Calculated properties

## Li₂NiMo₃N₆ (space group P6₃/mcm)
DFT-r2SCAN results
volume per atom: 9.2 Å³ per atom

## BaCu₂O₃ (space group P4₁2₁2)
r2SCAN+U results
volume per atom: 13.8 Å³ per atom

## HfSbSiSe6 (space group P21/c)
r2SCAN+rVV10 results
volume per atom: 26.2 Å³ per atom

## chalcopyrite lithium gallium telluride (space group I4̄2d)
r2SCAN+rVV10 results
volume per atom: 29.5 Å³ per atom

## Ti₈C₃N (space group P6₃mc)
DFT-r2SCAN results
volume per atom: 13.0 Å³ per atom

## cobalt metaborate (CoB₂O₄) (space group C2/c)
r2SCAN+U results
volume per atom: 7.9 Å³ per atom

## ZnHfRuO₆ (space group P321)
r2SCAN+rVV10 results
volume per atom: 11.1 Å³ per atom

## BiP₂O₆F (space group P2₁)
r2SCAN+rVV10 results
volume per atom: 14.3 Å³ per atom

## TiSO₄ (space group P4̄2m)
r2SCAN+U+rVV10 results
volume per atom: 14.9 Å³ per atom

## Zr₂PNO₅F₆ (space group I4₁md)
DFT-r2SCAN results
volume per atom: 22.7 Å³ per atom

## TiPt₃Sb₅ (space group P2₁/c)
r2SCAN+rVV10 results
volume per atom: 21.6 Å³ per atom

## AgBiRuO4 (space group P-1)
r2SCAN+rVV10 results
volume per atom: 13.0 Å³ per atom